Calculated properties

Compound & Case & Functional & Remark & Energy of substitutional O relative to the lowest-energy O configuration there [eV] & E(O_i) − E(most stable O state there) [eV] \\
\hline
O diffusion along the Σ9 (111)/(-1-15)[1-10] asymmetric tilt grain boundary in fcc Cu & - & r2SCAN & this method missed its lab check & 0.29 & 0.00 \\
O diffusion along the coincidence interface of Cu(111) with two sheets of graphene & 12:13 interface supercell, layers twisted by 16.1°, graphene lattice strained -1.5% and -1.5% & RPBE+D4 & the same calculation in r2SCAN missed its lab check; an idealized interface & 0.83 & 0.00 \\